Calculated properties

At the r2SCAN level, Co2CsP2 [I4/mmm] shows a cell volume per atom of 19.7 Å^3/atom. According to SevenNet-l3i5 (machine-learned potential), Rb2PtTe2 [Immm] has a cell volume per atom of 36.3 Å^3/atom.